First-principles data

r2SCAN meta-GGA gives Pa3N4Se (space group No. 123) a net magnetic moment of 0.12 μB per atom.
r2SCAN meta-GGA predicts that Rb2HfSi3O9 (space group No. 176) has a formation energy of -3.09 eV per atom.
r2SCAN meta-GGA predicts that LaSiAs3 (space group No. 61) has a resistivity times mean free path along worst axis of 299 ×10⁻¹⁶ Ω m².
r²SCAN+rVV10 predicts that CsInCl4 (space group No. 88) has a volume of 34.5 Å³ per atom.
r2SCAN meta-GGA gives K2Hg3F8 (space group No. 12) an energy above hull of 33 meV/atom, a cohesive energy of 2.79 eV/atom, a density of 5.51 g/cm³ and a formation energy with spin-orbit coupling of -2.000 eV/atom.
r²SCAN+rVV10 gives Na2AgSbCl6 (space group No. 146) a mean Bader basin volume (Na) of 9.2 Å³, a mean Bader basin volume (Ag) of 19.7 Å³, a mean Bader basin volume (Sb) of 18.8 Å³ and a mean Bader basin volume (Cl) of 32.0 Å³.
r2SCAN meta-GGA gives AuInGa (space group P4/nmm) a states at Fermi level with spin-orbit coupling of 0.30 per eV per atom.
r2SCAN meta-GGA gives BaFeAl3 (space group No. 221) a net magnetic moment of 0.00 μB per atom.
r2SCAN meta-GGA gives PrBC (space group No. 19) an electrons per atom (filled shells, Pr 5d) of 1.9, a band centre from the Fermi level (filled shells, Pr 5d) of -2.99 eV, an electrons per atom (filled shells, B 2p) of 2.3, an electrons per atom (filled shells, C 2p) of 3.3 and a band centre from the Fermi level (filled shells, C 2p) of -4.31 eV.
r2SCAN meta-GGA gives RuPtGa2 (space group P4/mmm) a unscreened plasma energy of free electrons of 4.95 eV, a least unscreened plasma energy over polarisations of 4.84 eV, a lowest plasmon of 20.10 eV, a sunlight absorbed by an opaque piece of 47 %, a daylight through a 10 nm film of 23 % and a width of hyperbolic range of 0.00 eV.
r2SCAN meta-GGA predicts that TiRuSi (space group No. 46) has an interband ε2 (3 eV) of 22 and an interband ε2 (5 eV) of 9.2.
r2SCAN meta-GGA predicts that Ti2ON2 (space group No. 1) has an electron mass (at 21° from the normal to the ab plane) of 0.85 m_e, an electron mass (at 22° from b) of 1.0 m_e and an electron mass (at 24° from a) of 1.0 m_e.
r2SCAN meta-GGA predicts that Hf2TiNi2Pt2As4 (space group No. 6) has a bulk modulus of 138 GPa.
r2SCAN meta-GGA predicts that Fe6Co (space group I4/mmm) has an elastic constant (C11) of 250 GPa, an elastic constant (C12) of 159 GPa, an elastic constant (C13) of 151 GPa, an elastic constant (C33) of 230 GPa, an elastic constant (C44) of 112 GPa and an elastic constant (C66) of 113 GPa.
r²SCAN+rVV10 gives RbMgIn2Cl5 (space group No. 71) a mean electron effective mass of 1.30 electron masses.
r2SCAN meta-GGA gives Y5Ru4Pd (space group No. 123) a shear modulus of 47.6 GPa, a Young's modulus of 125 GPa, a Poisson ratio of 0.32, a density of 7.99 g/cm³, a hydrostatic bulk modulus of 114 GPa and a universal anisotropy index of 0.39.
r²SCAN+SOC gives CoNiRh2 (space group No. 123) a magnetic anisotropy constant of 1.88 MJ/m³, a magnetic anisotropy energy of 0.29 meV per magnetic atom, a magnetic anisotropy field of 4.2 T, a magnetic hardness parameter of 1.38, a bound on the energy product of 248 kJ/m³ and a spin magnetisation of 1.12 T.
r2SCAN meta-GGA gives Sr2ScMg3Sn4 (space group No. 115) a formation energy of -0.53 eV per atom.
r2SCAN meta-GGA predicts that Co4RhPd (space group F-43m) has a bulk modulus of 209 GPa.
r2SCAN meta-GGA gives AgZnScCl6 (space group No. 163) a mean Bader basin volume (Ag) of 20.0 Å³, a mean Bader basin volume (Zn) of 10.3 Å³, a mean Bader basin volume (Sc) of 9.6 Å³ and a mean Bader basin volume (Cl) of 28.1 Å³.
r²SCAN+rVV10 gives La2PtS (space group No. 166) a colour CIELAB (L*) of 48, a colour CIELAB (a*) of 9, a colour CIELAB (b*) of -13 and a colour CIELAB (C*) of 15.
r²SCAN+rVV10 predicts that PtSn5Se4 (space group No. 139) has a mean Bader charge (Pt) of -1.02 e, a mean Bader charge (Sn) of 0.91 e and a mean Bader charge (Se) of -0.89 e.
r²SCAN+rVV10 gives BaTi4Se8 (space group No. 166) (remark: metallic, and in good metals electrons carry most of the heat) a bulk over shear modulus of 1.63, a longitudinal sound speed of 3.82 km/s, a transverse sound speed of 2.22 km/s, a mean sound speed of 2.46 km/s, a Debye temperature of 244 K and a minimum lattice thermal conductivity of 0.51 W/(m K).
r²SCAN+rVV10 gives C10H6N6O3 (space group No. 2) an elastic constant (C44) of 7.9 GPa, an elastic constant (C55) of 3.4 GPa, an elastic constant (C66) of 7.4 GPa, an elastic constant (C14) of 0.2 GPa, an elastic constant (C15) of -0.2 GPa and an elastic constant (C16) of 3.2 GPa.
r2SCAN meta-GGA gives Ca3Rh4Ga4 (space group No. 217) an electrons per atom (filled shells, Rh 4d) of 8.5, a band centre from the Fermi level (filled shells, Rh 4d) of -2.47 eV, an electrons per atom (filled shells, Ga 4s) of 1.3, a band centre from the Fermi level (filled shells, Ga 4s) of -6.54 eV, an electrons per atom (filled shells, Ga 4p) of 2.4 and a band centre from the Fermi level (filled shells, Ga 4p) of -2.49 eV.
r2SCAN meta-GGA predicts that PuFeC2 (space group No. 129) has a mean Bader charge (Pu) of 1.62 e, a mean Bader charge (Fe) of 0.53 e and a mean Bader charge (C) of -1.07 e.
r²SCAN+rVV10 gives Tl3YPu2S6 (space group No. 12) a largest spin moment within a sphere of 4.72 μB.
r²SCAN+U predicts that Li4Co3Fe(PO4)4 (space group No. 6) has a site moments (Fe) of 3.45 μB.
r2SCAN meta-GGA predicts that AgMnIrO6 (space group No. 163) has an elastic constant (C11) of 257 GPa, an elastic constant (C12) of 119 GPa, an elastic constant (C13) of 60.5 GPa, an elastic constant (C33) of 103 GPa, an elastic constant (C44) of 15.0 GPa and an elastic constant (C15) of -11.4 GPa.
r2SCAN meta-GGA gives Sr3MgNb2O9 (space group No. 164) a gap slope with pressure of 7.3 meV/GPa, a calculated gap slope with log volume of -1.10 eV, a calculated least direct gap slope with log volume of -1.73 eV and a hydrostatic bulk modulus of 151 GPa.
r2SCAN meta-GGA gives BaLaBiCuO5 (space group No. 99) a mean spins with what they induce (Cu) of 0.66 μB.
r2SCAN meta-GGA predicts that MnNiSb2 (space group No. 164) has a net magnetic moment of 0.00 μB per atom.